Task: estimate the r2SCAN+rVV10 result for PtWCl$_6$ in Pmmm, no. 47.
Answer: calculated direct band gap 0.34 eV

Q: What does r²SCAN give for Pr$_2$Cd$_6$O$_8$(O$_2$) in P$\bar{1}$, no. 2 (remark: 4f levels left out)?
A: The calculated direct band gap is 0.11 eV.